A dilute P solute in ZrTi7N8 [Fm-3m] was studied in r2SCAN (remark: it replaces N), where its ΔH_sol at saturation equals 2.83 eV and its volume difference relative to the pure host equals 11.3 Å³ per solute atom.
Within r2SCAN, a dilute Si solute in Fe5Al8 [I-43m] (remark: it replaces Al) is found to have a ΔH_sol at saturation of 0.23 eV and a volume difference relative to the pure host of -2.7 Å³ per solute atom.
A single silver impurity atom in yuanjiangite (AuSn) was studied in r2SCAN (remark: it replaces Sn), where its ΔH_sol at saturation equals 0.17 eV and its volume difference relative to the pure host equals -7.4 Å³ per solute atom.
A single sulfur impurity atom in FeB-type TiSi was studied in r2SCAN (remark: it replaces Si), where its ΔH_sol at saturation equals 1.93 eV and its volume difference relative to the pure host equals -1.4 Å³ per solute atom.
A single vanadium impurity atom in β-Mg₁₇Al₁₂ was studied in r2SCAN (remark: it replaces Mg), where its ΔH_sol at saturation equals 1.79 eV, its volume difference relative to the pure host equals -10.3 Å³ per solute atom and its magnetic moment of the solute atom equals 2.6 μ_B.
A dilute As solute in Hf2Ag [I4/mmm] was studied in r2SCAN (remark: it replaces Ag), where its ΔH_sol at saturation equals 1.23 eV and its volume difference relative to the pure host equals -1.3 Å³ per solute atom.
A single palladium impurity atom in Ti₂Ag [I4/mmm] was studied in r2SCAN (remark: it replaces Ag), where its ΔH_sol at saturation equals 0.11 eV and its volume difference relative to the pure host equals -3.6 Å³ per solute atom.
A single aluminum impurity atom in Pd₃B [Pnma] was studied in r2SCAN (remark: it replaces B), where its ΔH_sol at saturation equals 0.86 eV and its volume difference relative to the pure host equals 8.9 Å³ per solute atom.